When TlMo3Te3 (thallium molybdenum telluride) (P6_3/m, hexagonal) (cell and coordinates from the r²SCAN meta-GGA) is calculated with r2SCAN with spin–orbit coupling (remark: without dispersion, so weakly bound layers or chains may lie too far apart; its Fermi surface is small, so slight doping could change this greatly), the ballistic-limit conductance per cross-sectional area, current crossing the (0001) plane is 0.0860 ×10¹⁵ S/m², the ballistic-limit conductance per cross-sectional area, current crossing the (10-10) plane is 0.00688 ×10¹⁵ S/m², the ballistic-limit conductance per cross-sectional area, current crossing the (11-20) plane is 0.00699 ×10¹⁵ S/m² and the ballistic-limit conductance per cross-sectional area, current crossing the (10-11) plane is 0.0755 ×10¹⁵ S/m². When intermetallic Lu2NiSn6 (Cmmm, orthorhombic) (relaxed using the r2SCAN functional, a the shortest axis and b the longest) is calculated with r2SCAN with spin–orbit coupling, the ballistic-limit conductance per cross-sectional area, current crossing the (111) plane is 0.443 ×10¹⁵ S/m². When L21 InCu2Lu (cell and coordinates from the r²SCAN meta-GGA) is calculated with LAK, the ballistic-limit conductance per cross-sectional area, current crossing the (001) plane is 0.507 ×10¹⁵ S/m², the ballistic-limit conductance per cross-sectional area, current crossing the (110) plane is 0.519 ×10¹⁵ S/m² and the ballistic-limit conductance per cross-sectional area, current crossing the (111) plane is 0.555 ×10¹⁵ S/m². When CsRh2As2 (I4/mmm) (r2SCAN structure) is calculated with r²SCAN, the ballistic-limit conductance per cross-sectional area, current crossing the (001) plane is 0.0966 ×10¹⁵ S/m², the ballistic-limit conductance per cross-sectional area, current crossing the (100) plane is 0.340 ×10¹⁵ S/m², the ballistic-limit conductance per cross-sectional area, current crossing the (110) plane is 0.331 ×10¹⁵ S/m², the ballistic-limit conductance per cross-sectional area, current crossing the (101) plane is 0.329 ×10¹⁵ S/m² and the ballistic-limit conductance per cross-sectional area, current crossing the (111) plane is 0.326 ×10¹⁵ S/m². We ran r²SCAN on CrB-type ZrAl (Cmcm) (r2SCAN structure, axes a < c < b) and found that its ballistic-limit conductance per cross-sectional area, current crossing the (001) plane is 0.411 ×10¹⁵ S/m², its ballistic-limit conductance per cross-sectional area, current crossing the (100) plane is 0.815 ×10¹⁵ S/m², its ballistic-limit conductance per cross-sectional area, current crossing the (010) plane is 0.402 ×10¹⁵ S/m², its ballistic-limit conductance per cross-sectional area, current crossing the (110) plane is 0.790 ×10¹⁵ S/m², its ballistic-limit conductance per cross-sectional area, current crossing the (101) plane is 0.713 ×10¹⁵ S/m² and its ballistic-limit conductance per cross-sectional area, current crossing the (011) plane is 0.411 ×10¹⁵ S/m². When intermetallic Ca2Pt2Cd (Immm, orthorhombic) (r2SCAN-optimized geometry with lattice parameters a < b < c) is calculated with PBEsol, the ballistic-limit conductance per cross-sectional area, current crossing the (001) plane is 0.368 ×10¹⁵ S/m², the ballistic-limit conductance per cross-sectional area, current crossing the (100) plane is 0.569 ×10¹⁵ S/m², the ballistic-limit conductance per cross-sectional area, current crossing the (010) plane is 0.538 ×10¹⁵ S/m², the ballistic-limit conductance per cross-sectional area, current crossing the (110) plane is 0.572 ×10¹⁵ S/m², the ballistic-limit conductance per cross-sectional area, current crossing the (101) plane is 0.566 ×10¹⁵ S/m² and the ballistic-limit conductance per cross-sectional area, current crossing the (011) plane is 0.504 ×10¹⁵ S/m². When LaRhIn2 (Cmcm) (r2SCAN structure, axes a < c < b) is calculated with r²SCAN, the ballistic-limit conductance per cross-sectional area, current crossing the (111) plane is 0.369 ×10¹⁵ S/m². When Zr5Sn3Se (zirconium tin selenide) (P6_3/mcm, hexagonal) (cell and coordinates from the r²SCAN meta-GGA) is calculated with r²SCAN, the ballistic-limit conductance per cross-sectional area, current crossing the (0001) plane is 0.283 ×10¹⁵ S/m², the ballistic-limit conductance per cross-sectional area, current crossing the (10-10) plane is 0.172 ×10¹⁵ S/m², the ballistic-limit conductance per cross-sectional area, current crossing the (11-20) plane is 0.176 ×10¹⁵ S/m² and the ballistic-limit conductance per cross-sectional area, current crossing the (10-11) plane is 0.250 ×10¹⁵ S/m². We ran PBEsol on YPtGe (Pnma) (r2SCAN structure, axes b < a < c) and found that its ballistic-limit conductance per cross-sectional area, current crossing the (001) plane is 0.350 ×10¹⁵ S/m², its ballistic-limit conductance per cross-sectional area, current crossing the (100) plane is 0.405 ×10¹⁵ S/m², its ballistic-limit conductance per cross-sectional area, current crossing the (010) plane is 0.536 ×10¹⁵ S/m², its ballistic-limit conductance per cross-sectional area, current crossing the (110) plane is 0.499 ×10¹⁵ S/m², its ballistic-limit conductance per cross-sectional area, current crossing the (101) plane is 0.385 ×10¹⁵ S/m² and its ballistic-limit conductance per cross-sectional area, current crossing the (011) plane is 0.504 ×10¹⁵ S/m². When L12 Ir3Nb (cell and coordinates from the r²SCAN meta-GGA) is calculated with r²SCAN, the ballistic-limit conductance per cross-sectional area, current crossing the (001) plane is 0.610 ×10¹⁵ S/m², the ballistic-limit conductance per cross-sectional area, current crossing the (110) plane is 0.578 ×10¹⁵ S/m² and the ballistic-limit conductance per cross-sectional area, current crossing the (111) plane is 0.591 ×10¹⁵ S/m². When intermetallic Hf5Rh2In4 (Pbam, orthorhombic) (geometry optimized at the r²SCAN level, axis convention c < a < b) is calculated with PBEsol, the ballistic-limit conductance per cross-sectional area, current crossing the (001) plane is 0.368 ×10¹⁵ S/m², the ballistic-limit conductance per cross-sectional area, current crossing the (100) plane is 0.139 ×10¹⁵ S/m², the ballistic-limit conductance per cross-sectional area, current crossing the (010) plane is 0.0846 ×10¹⁵ S/m², the ballistic-limit conductance per cross-sectional area, current crossing the (110) plane is 0.132 ×10¹⁵ S/m², the ballistic-limit conductance per cross-sectional area, current crossing the (101) plane is 0.342 ×10¹⁵ S/m² and the ballistic-limit conductance per cross-sectional area, current crossing the (011) plane is 0.362 ×10¹⁵ S/m². When hexagonal tantalum disilicide is calculated with LAK (remark: not checked against measurements), the ballistic-limit conductance per cross-sectional area, current crossing the (0001) plane is 0.339 ×10¹⁵ S/m², the ballistic-limit conductance per cross-sectional area, current crossing the (10-10) plane is 0.366 ×10¹⁵ S/m², the ballistic-limit conductance per cross-sectional area, current crossing the (11-20) plane is 0.385 ×10¹⁵ S/m², the ballistic-limit conductance per cross-sectional area, current crossing the (10-11) plane is 0.391 ×10¹⁵ S/m² and the ⟨G/A⟩ in the ballistic limit, averaged over all plane normals is 0.384 ×10¹⁵ S/m². We ran LAK on intermetallic Nb3Au2 (I4/mmm, tetragonal) (cell and coordinates from the r²SCAN meta-GGA) and found that its ballistic-limit conductance per cross-sectional area, current crossing the (001) plane is 0.475 ×10¹⁵ S/m², its ballistic-limit conductance per cross-sectional area, current crossing the (100) plane is 0.651 ×10¹⁵ S/m², its ballistic-limit conductance per cross-sectional area, current crossing the (110) plane is 0.647 ×10¹⁵ S/m², its ballistic-limit conductance per cross-sectional area, current crossing the (101) plane is 0.645 ×10¹⁵ S/m² and its ballistic-limit conductance per cross-sectional area, current crossing the (111) plane is 0.644 ×10¹⁵ S/m². When orthorhombic palladium monosilicide is calculated with RPBE (remark: not checked against measurements), the ballistic-limit conductance per cross-sectional area, current crossing the (001) plane is 0.448 ×10¹⁵ S/m², the ballistic-limit conductance per cross-sectional area, current crossing the (100) plane is 0.596 ×10¹⁵ S/m², the ballistic-limit conductance per cross-sectional area, current crossing the (010) plane is 0.493 ×10¹⁵ S/m², the ballistic-limit conductance per cross-sectional area, current crossing the (110) plane is 0.540 ×10¹⁵ S/m², the ballistic-limit conductance per cross-sectional area, current crossing the (101) plane is 0.565 ×10¹⁵ S/m² and the ballistic-limit conductance per cross-sectional area, current crossing the (011) plane is 0.496 ×10¹⁵ S/m². When intermetallic BaPt5 (P6/mmm, hexagonal) (cell and coordinates from the r²SCAN meta-GGA) is calculated with LAK, the ballistic-limit conductance per cross-sectional area, current crossing the (0001) plane is 0.599 ×10¹⁵ S/m², the ballistic-limit conductance per cross-sectional area, current crossing the (10-10) plane is 0.428 ×10¹⁵ S/m², the ballistic-limit conductance per cross-sectional area, current crossing the (11-20) plane is 0.437 ×10¹⁵ S/m² and the ballistic-limit conductance per cross-sectional area, current crossing the (10-11) plane is 0.579 ×10¹⁵ S/m². When KC8 (Fddd) (r2SCAN structure, axes a < b < c) is calculated with LAK, the ballistic-limit conductance per cross-sectional area, current crossing the (001) plane is 0.0859 ×10¹⁵ S/m², the ballistic-limit conductance per cross-sectional area, current crossing the (100) plane is 0.454 ×10¹⁵ S/m², the ballistic-limit conductance per cross-sectional area, current crossing the (010) plane is 0.433 ×10¹⁵ S/m², the ballistic-limit conductance per cross-sectional area, current crossing the (110) plane is 0.433 ×10¹⁵ S/m², the ballistic-limit conductance per cross-sectional area, current crossing the (101) plane is 0.443 ×10¹⁵ S/m² and the ballistic-limit conductance per cross-sectional area, current crossing the (011) plane is 0.404 ×10¹⁵ S/m².